Computed values

When Mg on Ga's site next to S on As's site in zinc-blende GaAs (space group F-43m) (charge 0, atom: As with 3 Ga at 2.42 to 2.43 Å and 1 Mg at 2.55 Å, 2.5 Å from the defect) is calculated with r²SCAN, the QTAIM atomic charge of As in the ground state is -0.93 e and the Bader charge difference Δq of As (defective minus pristine crystal) is -0.26 e.